DFT results

[LDA] Sn2CGe in No. 31, under an applied pressure of 2 GPa: density of states within about 0.2 eV of the Fermi level = 0.070 states/eV per atom
[PET-MAD-S 1.6 (machine-learned potential)] Sn2Ge2Se5S3, sheet, +1.2% biaxial strain in its plane: energy relative to the unstrained cell = 3.276 meV/atom, mean in-plane stress, positive in tension = 1.108 N/m
[GLLB-SC] SrTiO3 in Amm2 (remark: doubtful): hole mass (harmonic mean over directions) = 1.033 m_e
[LDA] NbWS2Se2 in Pm, +0.75% uniaxial strain along [010]: calculated band gap = 0.0 eV
[PBE] CuCo3 in No. 187: volume = 11 Å³ per atom
[LDA] Mo3Nb2 in No. 12, +2% [100] uniaxial strain: density of states within about 0.2 eV of the Fermi level = 0.570 states/eV per atom
[LDA] TiO2 in No. 152, uniaxial [0001] strain of +1.5%, laterally clamped (remark: doubtful: it includes the strain energy of another functional's geometry): energy relative to the unstrained cell = 9.234 meV/atom
[PET-OMAD-S (machine-learned potential)] Ta4Ge3C in No. 215: formation energy = 0.7 eV per atom
[PBEsol] Y3Si6N11 in No. 100, -0.75% (110) biaxial strain: lattice constant a = 9.865 Å, lattice constant c = 4.810 Å, density = 4.181 g/cm³, mean distance to the nearest neighbour = 1.809 Å, shortest distance from Si to its first shell of neighbours = 1.667 Å, longest distance from Si to its first shell of neighbours = 1.747 Å
[WC] InGaS2, sheet (remark: doubtful): ionization potential = 6.5 eV
[rVV10] SnScGeSbSe5 in No. 156: hole mass (harmonic mean over directions) = 0.458 m_e
[HSE06@PBE] In2SeS in No. 8: calculated band gap = 1.2 eV
[MACE-MPA-0 (machine-learned potential)] NbWMo6 in Pmmm, +3.6% uniaxial strain along [100]: volume = 16 Å³ per atom
[PBEsol] Ag5Cl3I2 in No. 71: shear modulus (Hill average) = 9.94 GPa, Young's modulus (Hill average) = 28.02 GPa, Poisson's ratio (Hill average) = 0.410, longitudinal speed of sound in a polycrystal = 3.154 km/s, transverse speed of sound in a polycrystal = 1.233 km/s
[SevenNet-0 (machine-learned potential)] Hg3SSeTe in No. 156, in the unit cell of Cd3SSeTe: bulk modulus = 45 GPa
[r2SCAN] BiNaCs2I6 in No. 225, -1.5% (111) biaxial strain (remark: doubtful): hole mass (harmonic mean over directions) = 0.977 m_e